Computed values

Formula & Space group & experiment & Functional & Remark & Result \\
\hline
TbCo2B2 & I4/mmm & a = 3.567, c = 9.489 Å (ThCr2Si2 type) & DFT-PBEsol & not the ground state & density 8.787 g cm⁻³; average nearest-neighbor distance 2.156 angstrom; cell length a 3.503 angstrom; cell length c 9.193 angstrom; ⟨d⟩ from the Co site to its 4 NNs 1.990 angstrom \\
ZnSiO$_{3}$ & R32, rhombohedral & ZnSiO3 (ilmenite, R-3): density = 5.253 g/cm³ (X-ray density, powder X-ray diffraction) & DFT (r2SCAN) & - & density 5.316 g cm⁻³; average nearest-neighbor distance 1.831 angstrom; cell length a 4.901 angstrom; cell length c 12.74 angstrom; ⟨d⟩ from the Si site to its 6 NNs 1.811 angstrom \\